PBEsol ΔSCF on r2SCAN+rVV10 geometries run on clean C54 TiSi2(001) surface, surface Ti atom (bonded to 7 Si, and to Ga and C of the adsorbate; level with the adsorbate-free surface's top heavy atom) beside reacted GaMe3 (split into C2H6Ga (on Si and Ti) and CH3 (on Si and Ti)), adsorbate coverage of 0.64 per nm² (remark: its lab check passed, but had no case like this; the thin slab distorts; the surface is metastable, as it has a lower form; other products may be lower) finished: Ti 2p3/2 binding energy shift relative to the substrate peak = 0.58 eV